Compound  Symmetry  Case  Method  Remark  Result
H-Ge(111) surface with each top Ge atom singly terminated  -  etch step (*Ge)SiH2Cl + HCl(g) → *GeH + SiH2Cl2(g) (HCl breaking the last Si-Ge back bond), 1.25 nm² cell  transition-state theory on r2SCAN+rVV10  this method missed its lab check on barriers  log base 10 of the number of barrier crossings per second per open site from the gas at 25 °C and 1 Torr -17.5; log base 10 of the number of barrier crossings per second per open site from the gas at 250 °C and 1 Torr -8.9; log base 10 of the number of barrier crossings per second per open site from the gas at 600 °C and 1 Torr -4.3; log10(k/s⁻¹) for barrier crossing from the adsorbed state at 25 °C -11.5; log10(k/s⁻¹) for barrier crossing from the adsorbed state at 250 °C -1.7
silicon-I  -  substitutional Te dopant neighboring a substitutional Sn dopant, charge +1, spin 1/2, about C3v symmetry, nucleus: Si with 4 Si at 2.35 to 2.36 Å, 5.76 Å from the atom with the most spin, mean of 6 alike  r2SCAN on HSE06 geometries  probably depends on the cell's size  spin density integrated over the atom's Voronoi cell 0.007 electrons
non-crystalline Ga-Zn oxide of metal composition Ga:Zn = 5:1  -  O atom (bonded to 3 Ga; 3.93 Å from the defect) at interstitial H (charge +1; as a hydroxyl; nearest metals Ga at 2.3 Å, Ga at 2.3 Å, Ga at 2.5 Å, Ga at 3.3 Å and Ga at 3.3 Å)  HSE06 on r2SCAN geometries  such values missed their lab check; a learned potential made the glass  C_Q(¹⁷O) 5.77 MHz
unmodified TiN (100) surface  -  ordered monolayer of the alcohol C8H18O (R-OH → RO* + ½ H2, R = octyl), 4.48 molecules per nm², 2 per cell  rev-vdW-DF2  -  number of gauche torsions along the tails, N_g 0 per cell; ⟨N_bonds⟩ (molecule–surface) 1 per molecule; average O(molecule)–Ti(surface) bond distance 1.84 angstrom
elementary step Al(CH3)Cl2* → AlCl2* + CH3* on RuAl(110) with mixed Al/Ru termination  -  -  harmonic transition-state theory on r2SCAN+rVV10//rev-vdW-DF2  the same calculation in rev-vdW-DF2 missed its lab check on barriers; the slab's lower magnetic state isn't used  log10(k_1/s⁻¹), forward step, T = 200 °C 9.4; log10(k_1/s⁻¹), forward step, T = 300 °C 9.9; log10(k_1/s⁻¹), forward step, T = 400 °C 10.2; 300 °C reverse rate constant per site at unit coverages, log10(k/s⁻¹) 9.9; log10 of the reactive sticking coefficient at 300 °C 0.0
amorphous phase of In-Ga-Zn-O with 2:1:3 cation stoichiometry  -  Zn atom (bonded to 4 O at 1.97 to 2.00 Å), defect-free, quenched sample 4  r²SCAN  such values missed their lab check; a learned potential made the glass  nuclear quadrupole coupling constant C_Q of ⁶⁷Zn -9.5 MHz; η (EFG) 0.39
amorphous Hf2Si2O5N2  -  reaction Hf-N + HCl → Hf-Cl + H-N of one molecule with one Hf-N bond, at one 2.12 Å bond picked for a low transition state, with the attacked Hf bonded to 3 O and 2 N, and the leaving N to 1 Si and 2 Hf at angles of 99° and 135° to the bond, in the product  r2SCAN+rVV10  a learned potential made the glass; the attacked bond doesn't fully break  Bader charge on the attacked Hf atom 2.56 e; QTAIM charge of the leaving N atom -1.75 e; net Bader charge on the reacting molecule's Cl -0.71 e; QTAIM charge of the transferred H atom 0.39 e
OOH adsorbed on O-precovered Ir(111) with 9.7 O atoms per nm²  -  1.03 nm² cell  r2SCAN+rVV10//rev-vdW-DF2  the same calculation in rev-vdW-DF2 missed its lab check on clean surfaces; the layer rearranges into a higher form than its reference, and a lower one may exist; the search may have missed a lower arrangement of the layer  energy of formation from H2O(g) and H2(g) 3.73 eV
bare CoSi2(111) slab whose topmost trilayer is Si–Co–Si  -  F atom (bonded to Mo; 3.0 Å above the adsorbate-free surface's top heavy atom) of intact adsorbed MoF6, coverage 0.91 per nm²  r2SCAN on r2SCAN+rVV10 geometries  partly dissociated, with a bond stretched by over 18%; at best metastable, as a reacted form is lower  initial-state Bader charge of F (no core hole) -0.59 e; Bader atomic charge q(F) in the core-hole final state, hole charge counted 0.02 e; increase in the adsorbate's Bader electron population with the core hole (an overestimate of the charge transfer) 0.84
F/SiO2(0001) (α-quartz, F coverage 9.7 nm⁻²)  -  etch step (*O)SiF3 + ClF3(g) → *OClF2 + SiF4(g) (ClF3 breaking the last Si-O back bond; once the site has reacted with 1 HF), 1.44 nm² cell  r2SCAN+rVV10  the saddle covers only a later part of the step; charges from the smooth valence density  Bader charge Q_B (reacting O, TS) -1.31 e; Bader charge Q_B (reacting Si, TS) 3.29 e; Bader charge Q_B (reacting Cl, TS) 1.27 e; Bader charge Q_B (reacting F, TS) -0.78 e
zinc-blende silicon carbide  -  Fe atom occupying a Si lattice site, net spin 4 μB at charge 0 and 5 μB at charge -1  HISS + one-dimensional multiphonon theory with HSE06 coupling  from an extrapolated curve; other routes probably dominate; such values missed their lab check badly, and real capture can be far faster  hole trapping cross-section at room temperature, direct multiphonon mechanism, trap charge -1 before capture 8.8e-17 cm²
HCOOH* → COOH* + H* step on the (0001) facet of Ru precovered with 1.3 hfac per nm²  -  1.59 nm² cell, hfac: hexafluoroacetylacetonate  RPBE//rev-vdW-DF2  any barrier to entering the layer is left out  TS energy vs. gas-phase reactant 0.36 eV
β-Si3N4(0001) with 6.0 Si-H and 6.0 NH per 100 Å²  -  etch step (*N)2(*NH)SiH + HF(g) + HF(g) → (*N)(*NH)SiHF + *NH + HF(g) (HF breaking the Si-N back bond (to *N), with a second HF as the proton's relay), 1.50 nm² cell  r2SCAN+rVV10  -  zero-point contribution to the activation barrier measured from the adsorbed reactant 0.04 eV; zero-point energy difference, transition state minus isolated reactants 0.20 eV; zero-point vibrational energy (ZPVE) correction to the coadsorption energy of the two unreacted molecules 0.16 eV; ΔZPE of reaction (isolated reactants to isolated products) 0.12 eV
non-crystalline In-Ga oxide of metal composition In:Ga = 1:1  -  Ga atom (bonded to 5 O; 3.58 Å from the defect) at an O vacancy (charge +2; the missing O was bonded to 1 In and 3 Ga; nearest metals Ga at 2.2 Å, Ga at 2.3 Å, Ga at 2.3 Å, In at 2.7 Å and Ga at 3.0 Å)  LAK on r2SCAN geometries  such values missed their lab check; a learned potential made the glass  ⁷¹Ga C_Q -13.7 MHz
non-crystalline Ga-Zn oxide of metal composition Ga:Zn = 1:2  -  O atom (bonded to 1 Ga and 3 Zn; 2.55 Å from the defect) at an O vacancy (charge +2; the missing O was bonded to 1 Ga and 3 Zn; nearest metals Ga at 2.1 Å, Zn at 2.4 Å, Zn at 2.4 Å, Zn at 2.6 Å and Zn at 3.3 Å)  r²SCAN  such values missed their lab check; a learned potential made the glass; includes a lasting rearrangement of the glass  C_Q(¹⁷O) -1.28 MHz; η (EFG) 0.27
P diffusion along the coincidence interface of Cu(111) with N-terminated TiN(111)  -  matched at 4:3 surface cells, rotated by 30°, TiN strained by -2.4% and -2.4%  RPBE  the same calculation in r2SCAN missed its lab check; an idealized interface  energy change on segregation from the lowest-energy site in bulk Cu (negative if energetically favourable) -0.23 eV
monoclinic HfO2(001) after amination, with bridge-bonded NH2 at 3.8 nm⁻² and bridge-bonded OH at 3.8 nm⁻²  -  surface Hf atom (bonded to 5 O and N, and to P of the adsorbate; 1.3 Å below the adsorbate-free surface's top heavy atom) beside intact adsorbed PH3, coverage 0.95 per nm²  r2SCAN ΔSCF on r2SCAN+rVV10 geometries  its lab check passed, but had no case like this; the surface is metastable, as it has a lower form; its calibration, in a metal, may not carry over; less sure for a transition metal in a compound  BE(Hf 4f7/2) relative to E_vac of the surface prior to adsorption (single-line experimental calibration) 20.57 eV
non-crystalline Ga-Zn oxide of metal composition Ga:Zn = 2:1  -  Zn atom (bonded to 5 O; to 4 O without the defect; 3.81 Å from the defect) at an O vacancy holding one H (charge -1; as H on metal; the missing O was bonded to 2 Ga and 1 Zn; nearest metals Ga at 1.8 Å, Ga at 1.9 Å, Ga at 3.1 Å, Ga at 3.1 Å and Zn at 3.3 Å)  r²SCAN  such values missed their lab check; a learned potential made the glass; metals trap two of the electrons  nuclear quadrupole coupling constant C_Q of ⁶⁷Zn -28.2 MHz; η (EFG) 0.79
wurtzite aluminum nitride  #186  Al vacancy neighboring a S atom occupying a N lattice site, charge 0, spin 1, about Cs symmetry, nucleus: Al with 4 N at 1.88 to 1.89 Å, 1.88 Å from the atom with the most spin, mean of 2 alike  DD-PBE0 on HSE06 geometries  -  e²qQ/h of ²⁷Al 3.02 MHz; spin density integrated over the atom's Voronoi cell -0.001 electrons
rhombohedral bismuth(III) telluride  #166  Pt atom occupying a Bi lattice site  r2SCAN+rVV10  -  Bader charge of the Pt atom in charge state +1 -0.27 e; Bader charge of the Pt atom in charge state 0 -0.26 e; Bader charge of the Pt atom in charge state -1 -0.33 e
tetragonal IrO2 (iridium dioxide)  #136  Mn interstitial  r²SCAN  -  q_Bader(Mn) 1.45 e; atomic magnetic moment of manganese 3.47 μB; trace of the relaxation volume tensor 11.8 Å^3; closest Mn-O contact 1.94 angstrom; closest Mn-Ir contact 2.50 angstrom
a single In adatom at an A step (with a square microfacet) of Au(111)  -  -  transition-state theory on RPBE with r2SCAN+rVV10's prefactor  the same calculation in r2SCAN+rVV10 missed its lab check on barriers; the prefactor is assumed, and may be tenfold off; only a scale, as the barrier is under 3 kT  step-edge exchange rate per path for adatom descent at 250 °C 1.1e+11 s⁻¹; step-edge exchange rate per path for adatom descent at 400 °C 1.8e+11 s⁻¹
bare β-Ga2O3(010)  -  ordered monolayer of C6H6O (R-OH → RO* + H*, R = phenyl, H* on a surface anion), 2.91 molecules per nm², 2 per cell  r2SCAN+rVV10 on rev-vdW-DF2 geometries  this kind of calculation missed its lab check; such changes were mostly too negative  surface-dipole contribution to the work function change on coating (vacuum-level step, no band bending) -0.97 eV
Ca/Sn co-substituted wurtzite AlN with cation-site fractions of 25% Ca and 25% Sn  -  stress-free, one quasi-random Al24Ca12Sn12N48 cell, lowest unconstrained path found for polarization reversal in 48 formula units  r2SCAN+rVV10  not checked against measurements  switching barrier E_b 58.6 meV per formula unit
clean (111) surface of copper  -  surface Cu atom (bonded to 9 Cu, and to N of the adsorbate; 0.2 Å above the adsorbate-free surface's top heavy atom) beside intact adsorbed As(NMe2)3, coverage 1.14 per nm²  r2SCAN on r2SCAN+rVV10 geometries  -  initial-state Bader charge of Cu (no core hole) 0.15 e; Bader atomic charge q(Cu) in the core-hole final state, hole charge counted 0.65 e
InGaZnO4 (R3m) with Ta on 11.1% of the Zn sites (1.4×10²¹ cm⁻³)  -  crystal with Ga and Zn in separate layers, periodic array of neutral dopants, at the undoped r2SCAN lattice, site symmetry m, no spin-orbit coupling  r²SCAN  the same calculation in HSE06 missed its lab check; another form is close in energy, and other methods may prefer it  calculated change in E_g with doping (host-like valence edge to host-like conduction edge) 0.118 eV
cubic Nb (niobium metal)  #229  S_Nb at the 1/2⟨111⟩ screw dislocation, Burgers vector 1/2⟨111⟩, line along ⟨111⟩, one defect per 8.5 Å of line  GGA-PBEsol  the same calculation in r2SCAN missed its lab check in other metals  binding energy to the dislocation (positive = attractive) 0.86 eV
cubic ordered ZnSe0.25S0.75  #215  Mo atom occupying a Zn lattice site, an ordered alloy, with the pure elements as reservoirs  r2SCAN with HSE06 band edges  not checked against measurements  formation energy with the Fermi level at midgap 3.02 eV; stable charge state q at midgap E_F 1 e
Mg/V co-substituted wurtzite AlN with cation-site fractions of 8.33% Mg and 4.17% V  -  stress-free, one quasi-random Al42Mg4V2N48 cell, uniform polarization reversal through the layered hexagonal structure  r2SCAN+rVV10  not checked against measurements  switching barrier E_b 176.9 meV per formula unit; E_reversed − E_initial (dopants fixed in place) 4.6 meV per formula unit; ferroelectric polarization P_s along c, half of the total reversal 2P_s 131.6 μC/cm²
MgO  Fm-3m  Os on Mg's site, charge +2, spin 1, about D4h symmetry, nucleus: O with 6 Mg at 2.09 to 2.13 Å, 3.62 Å from the atom with the most spin, mean of 8 alike  DD-PBE0 on HSE06 geometries  -  a_iso(¹⁷O) -0.09 MHz; ¹⁷O anisotropic HFCC A_aniso (A∥ = A_iso + 2A_aniso) -0.17 MHz; ¹⁷O quadrupole coupling constant 0.07 MHz; spin density integrated over the atom's Voronoi cell 0.000 electrons
hexagonal BN (boron nitride)  #194  layered hexagonal structure, in shear on (10-10) along [-12-10], other stresses relaxed  r2SCAN+rVV10  past the first instability in r2SCAN+rVV10  τ_true at shear strain γ = 24.5% 78.2 GPa; τ_true at shear strain γ = 28% 85.7 GPa; τ_true at shear strain γ = 31.5% 91.0 GPa; τ_true at shear strain γ = 35% 94.4 GPa; τ_true at shear strain γ = 38.5% 95.6 GPa; τ_true at shear strain γ = 42% 94.1 GPa
the gas-phase ion-pair formation e⁻ + PhNMe2 → Ph⁻ + NMe2⁺ (rearranged) + e⁻  -  parent molecule: N,N-dimethylaniline  PBE0-D3(BJ)//ωB97X-D3(BJ)  not checked against measurements  thermochemical reaction threshold ΔE(0 K) 8.88 eV